{"compound": "Pd1 Ru1 Zr2", "space_group": "No. 123", "system": "neutral Ru-on-Zr antisite, 32-atom supercell, elemental reference states", "method": "PET-OMat-S (machine-learned potential)", "ΔEf [eV]": 0.96}
{"compound": "KTaN2", "space_group": "I-42d", "system": "neutral O interstitial, 32-atom cell, from the pure elements", "method": "hybrid DFT (HSE06)", "remark": "doubtful: it includes the strain energy of another functional's geometry", "ΔEf [eV]": -0.48}
{"compound": "Cr1 Cs2 F6 Na1", "space_group": "No. 225", "system": "neutral Cr vacancy, 40-atom supercell, elemental reference states", "method": "r2SCAN+rVV10", "remark": "doubtful: the run may have ended in a false, metastable or unconverged electronic or spin state", "ΔEf [eV]": 12.81}
{"compound": "Ge11 Si1 Sn4", "space_group": "No. 156", "system": "neutral Ge-on-Sn antisite (site 1 of 4), 48-atom supercell, elemental reference states", "method": "hybrid DFT (HSE06)", "remark": "doubtful: it includes the strain energy of another functional's geometry", "ΔEf [eV]": -0.22}
{"compound": "Ta3MoS6Se2", "space_group": "Imm2", "system": "neutral Se interstitial, 24-atom cell, from the pure elements", "method": "DFT (r2SCAN)", "remark": "doubtful: it includes the strain energy of another functional's geometry", "ΔEf [eV]": 2.28}
{"compound": "Mg3 S4 Te2 Zn3", "space_group": "No. 156", "system": "neutral Mg vacancy (site 3 of 3), 36-atom supercell, elemental reference states", "method": "PET-OMAD-S (machine-learned potential)", "ΔEf [eV]": 2.26}
{"compound": "cesium tetrachloroaluminate (CsAlCl4)", "space_group": "No. 62", "system": "neutral Cl vacancy (site 1 of 3), 24-atom supercell, elemental reference states", "method": "DFT-LDA", "remark": "doubtful: it includes the strain energy of another functional's geometry", "ΔEf [eV]": 4.16}
{"compound": "Co4NiCu", "space_group": "P-6", "system": "neutral Cu vacancy, 36-atom cell, from the pure elements", "method": "mBEEF", "remark": "doubtful: it includes the strain energy of another functional's geometry", "ΔEf [eV]": 1.17}
{"compound": "V7Zn", "space_group": "R-3m", "system": "neutral V vacancy (next to 13 V and 1 Zn), 32-atom cell, Zn-rich", "method": "hybrid DFT (HSE06)", "remark": "doubtful: it includes the strain energy of another functional's geometry", "ΔEf [eV]": 3.24}
{"compound": "CuIn2", "space_group": "I41/acd", "system": "neutral In-on-Cu antisite, 24-atom cell, Cu-rich", "method": "DFT (PBEsol)", "ΔEf [eV]": 0.95}
{"compound": "Ga1 In4 Se1 Te4", "space_group": "No. 44", "system": "neutral Te vacancy (site 1 of 4), 30-atom supercell, elemental reference states", "method": "DFT (PBEsol)", "ΔEf [eV]": 1.34}
{"compound": "Al5 As4 In1 P2", "space_group": "No. 1", "system": "neutral In-on-Al antisite (site 4 of 5), 24-atom supercell, elemental reference states", "method": "DFT (r2SCAN)", "ΔEf [eV]": 0.62}
{"compound": "Rb2Mn3Se4", "space_group": "Ibam", "system": "neutral Mn vacancy (site 2 of 2), 36-atom cell, from the pure elements", "method": "DFT (r2SCAN)", "remark": "not the ground state", "ΔEf [eV]": 2.22}
{"compound": "Cr3 S8 Ta1", "space_group": "No. 166", "system": "neutral Cr self-interstitial, 24-atom supercell, elemental reference states", "method": "AM05", "remark": "doubtful: it includes the strain energy of another functional's geometry", "ΔEf [eV]": -1.15}
{"compound": "Ga4 In1 P1 Sb4", "space_group": "No. 160", "system": "neutral Ga self-interstitial, 30-atom supercell, elemental reference states", "method": "r2SCAN+SOC", "remark": "doubtful: it includes the strain energy of another functional's geometry", "ΔEf [eV]": 1.92}
{"compound": "TaPt9Cu2", "space_group": "P4/mmm", "system": "neutral Ta-on-Cu antisite, 24-atom cell, from the pure elements", "method": "MACE-MPA-0 (machine-learned potential)", "ΔEf [eV]": -2.57}
{"compound": "Ba4SrAu2O8", "space_group": "I4/mmm", "system": "neutral Ba interstitial, 30-atom cell, from the pure elements", "method": "MS-B86bl", "remark": "doubtful: it includes the strain energy of another functional's geometry", "ΔEf [eV]": 1.71}
{"compound": "C3 Nb2 Ti2", "space_group": "No. 2", "system": "neutral Nb-on-Ti antisite, 28-atom supercell, elemental reference states", "method": "SevenNet-0 (machine-learned potential)", "ΔEf [eV]": 0.66}
{"compound": "Al1 Cu1 Ga4 Te8", "space_group": "No. 111", "system": "neutral Cu-on-Ga antisite, 28-atom supercell, elemental reference states", "method": "vdW-DF3-opt2", "remark": "doubtful: it includes the strain energy of another functional's geometry", "ΔEf [eV]": 0.98}
{"compound": "C1 Ge10 Si5", "space_group": "No. 6", "system": "neutral Ge vacancy (site 6 of 10), 64-atom supercell, elemental reference states", "method": "DFT-LDA", "remark": "doubtful: it includes the strain energy of another functional's geometry", "ΔEf [eV]": 2.10}
{"compound": "As4 Ni1 Pd3 Zr3", "space_group": "No. 6", "system": "neutral Pd vacancy (next to 4 As), 33-atom supercell, elemental reference states", "method": "hybrid DFT (HSE06)", "remark": "doubtful: it includes the strain energy of another functional's geometry", "ΔEf [eV]": 1.31}
{"compound": "Ga2 La1 Pd1 Rh1", "space_group": "No. 129", "system": "neutral Pd-on-Rh antisite, 30-atom supercell, elemental reference states", "method": "hybrid DFT (HSE06)", "remark": "doubtful: it includes the strain energy of another functional's geometry", "ΔEf [eV]": 0.32}
{"compound": "C1 Fe1 In1 Ni2", "space_group": "No. 123", "system": "neutral In vacancy, 30-atom supercell, elemental reference states", "method": "PET-OMat-S (machine-learned potential)", "remark": "not the ground state", "ΔEf [eV]": 1.74}
{"compound": "Co8 Sc3 Zr1", "space_group": "No. 160", "system": "neutral Co vacancy (site 2 of 4), 36-atom supercell, elemental reference states", "method": "AM05", "remark": "doubtful: it includes the strain energy of another functional's geometry", "ΔEf [eV]": 2.25}